According to DFT-PBEsol, Ag3RhCo6 (space group P3m1) has a formation energy per atom of 0.3 eV atom⁻¹.
According to rSCAN, Ca3Ga3Si2TaO14 (space group P321) (remark: doubtful: it includes the strain energy of another functional's geometry) has a formation energy per atom of -2.9 eV atom⁻¹.
At the DFT-PBEsol level, VNbO4 (space group C2/c) shows a formation energy per atom of -2.6 eV atom⁻¹.
At the AM05 level, BaIn6Al2 (space group P4/mmm, No. 123) (remark: doubtful: it includes the strain energy of another functional's geometry) shows a formation energy per atom of -0.1 eV atom⁻¹.
At the DFT-PBEsol level, Pt2Si3 (space group P63/mmc, No. 194) shows a formation energy per atom of -0.6 eV atom⁻¹.
At the GAM level, NaVO2 (space group P2/c, No. 13) (remark: doubtful: it includes the strain energy of another functional's geometry) shows a formation energy per atom of -1.6 eV atom⁻¹.
According to MS-PBEl, V2MoO6 (space group P-31m) (remark: doubtful: it includes the strain energy of another functional's geometry) has a formation energy per atom of -2.2 eV atom⁻¹.
At the rev-vdW-DF2 level, Ti3NbAl12 (space group Im-3m, No. 229) shows a formation energy per atom of -0.4 eV atom⁻¹.
At the r2SCAN+rVV10 level, Cr4MgGa (space group P4/nmm, No. 129) (remark: not the ground state; doubtful: it includes the strain energy of another functional's geometry) shows a formation energy per atom of 0.2 eV atom⁻¹.
At the DFT-PBEsol level, BiMn2F9 (space group P-3m1) shows a formation energy per atom of -2.4 eV atom⁻¹.
At the DFT-PBEsol level, MgNiO2 (space group P4/mmm, No. 123) (remark: doubtful) shows a formation energy per atom of -1.7 eV atom⁻¹.
According to vdW-DF2, Sr4AuHg3 (space group Pmm2) has a formation energy per atom of -0.8 eV atom⁻¹.
At the BEEF-vdW level, IrCo2AgAl4 (space group C2/m) (C2/m order) (remark: doubtful: it includes the strain energy of another functional's geometry) shows a formation energy per atom of -0.4 eV atom⁻¹.
According to r2SCAN+rVV10, CSe2 (space group P42/mnm, No. 136) (starting from the P41212 structure) (remark: doubtful: it includes the strain energy of another functional's geometry) has a formation energy per atom of 0.7 eV atom⁻¹.
According to DFT-PBEsol, Mn3Pt5 (space group P2/m) has a formation energy per atom of -0.4 eV atom⁻¹.
According to DFT (LDA), NbMoCu2Al4 (space group C2) (remark: doubtful: it includes the strain energy of another functional's geometry) has a formation energy per atom of -0.2 eV atom⁻¹.